crystal; symmetry; system; functional; result
Y2FeGa6; -; (111) film, about 15 Å thick (on the ordered crystal's own axes), with Al for the outermost Ga; PBEsol+DMFT; "largest persistent d-electron local moment in the paramagnet 1.299 Bohr magnetons; max. instantaneous d moment 2.019 Bohr magnetons; mass enhancement m*/m 2.240"
MoCrAs2P2; Cm; -; PBEsol+DMFT; "largest persistent d-electron local moment in the paramagnet 0.320 Bohr magnetons; max. instantaneous d moment 1.949 Bohr magnetons; mass enhancement m*/m 1.228"
Ta4NbC4; I4/m; -; PBEsol+DMFT; "largest persistent d-electron local moment in the paramagnet 0.134 Bohr magnetons; max. instantaneous d moment 1.680 Bohr magnetons; mass enhancement m*/m 1.037"
tetragonal Al2MnTi; P4/mmm; neutral C interstitial, 32 atoms per supercell; PBEsol+DMFT; "largest persistent d-electron local moment in the paramagnet 2.624 Bohr magnetons; max. instantaneous d moment 3.006 Bohr magnetons"
Ni5SiAs; P4/mmm; P substituting for As, 1 in 4; PBEsol+DMFT; "largest persistent d-electron local moment in the paramagnet 0.061 Bohr magnetons; max. instantaneous d moment 0.997 Bohr magnetons"
cubic Al8Cu3Ru; Pm-3m; neutral Al-on-Cu antisite, 24 atoms per supercell; PBEsol+DMFT; "largest persistent d-electron local moment in the paramagnet 0.086 Bohr magnetons; max. instantaneous d moment 1.319 Bohr magnetons"
rhombohedral Mn2SSe2; R-3m; two-dimensional structure, 1 monolayer; PBEsol+DMFT; "largest persistent d-electron local moment in the paramagnet 3.840 Bohr magnetons; max. instantaneous d moment 3.977 Bohr magnetons"
cubic GaNiFeMn; F-43m; -; PBEsol+DMFT; "largest persistent d-electron local moment in the paramagnet 3.075 Bohr magnetons; max. instantaneous d moment 3.340 Bohr magnetons"
TaNbMo2P4; P3m1; Cl substituting for P (site 3 of 8), 12.5% Cl; PBEsol+DMFT; "largest persistent d-electron local moment in the paramagnet 0.160 Bohr magnetons; max. instantaneous d moment 1.811 Bohr magnetons"
VAlFe2; F222; -; PBEsol+DMFT; "largest persistent d-electron local moment in the paramagnet 1.118 Bohr magnetons; max. instantaneous d moment 2.007 Bohr magnetons; mass enhancement m*/m 2.317"
ScCoBN; P4/nmm; neutral N vacancy, 32-atom cell; PBEsol+DMFT; "largest persistent d-electron local moment in the paramagnet 0.165 Bohr magnetons; max. instantaneous d moment 1.420 Bohr magnetons"
Mn4ZnGa19; Cm; -; PBEsol+DMFT; "largest persistent d-electron local moment in the paramagnet 1.597 Bohr magnetons; max. instantaneous d moment 2.412 Bohr magnetons"
rhombohedral AlCr3Mn2S8; R-3m; neutral Mn vacancy defect, 28 atoms per supercell; PBEsol+DMFT; "largest persistent d-electron local moment in the paramagnet 4.667 Bohr magnetons; max. instantaneous d moment 4.706 Bohr magnetons"
tetragonal MnCuIn2S4; I-42m; Tl dopant on an In site, 1 out of 8; PBEsol+DMFT; "largest persistent d-electron local moment in the paramagnet 4.382 Bohr magnetons; max. instantaneous d moment 4.434 Bohr magnetons"
HfZr2TiO8; C2/m; F substituting for O (next to 1 Hf and 2 Zr), 1 in 24; PBEsol+DMFT; "largest persistent d-electron local moment in the paramagnet 0.969 Bohr magnetons; max. instantaneous d moment 1.366 Bohr magnetons"
tetragonal Al2NiTi; P4/mmm; (110) face, 4.0 Å slab; PBEsol+DMFT; "largest persistent d-electron local moment in the paramagnet 0.626 Bohr magnetons; max. instantaneous d moment 1.734 Bohr magnetons; mass enhancement m*/m 1.672"